Computed values

[DFT (PBEsol)] Ga2Ag2SSe3 (space group C2, monoclinic), under biaxial strain of -0.8% in the (001) plane: volume = 23.2 Å³ per atom